Computed values

[transition-state theory on HSE06-D3(BJ)//r2SCAN+rVV10] OH-terminated amorphous SiO2 (4.1 OH nm⁻²), reaction O-H* + MoCl5 → O-MoCl4* + HCl at a full inhibitor layer of butyl(dimethylamino)dimethylsilane (bound by SiMe2(nBu)(NMe2) + H* → SiC6H15* + C2H7N; 2.1 per nm²), less one molecule per cell,, in-plane cell area 1.45 nm², pressure of the gas 10 Pa (remark: not checked against measurements; one patch of a glass that a learned potential made; the slab has a lower form; with estimated vibrations): common logarithm of the net per-site reaction rate in s⁻¹ at 250 °C, competition from other reactions ignored = -0.1, common logarithm of the net per-site reaction rate in s⁻¹ at 400 °C, competition from other reactions ignored = -0.3, common logarithm of the net per-site reaction rate in s⁻¹ at 550 °C, competition from other reactions ignored = -0.5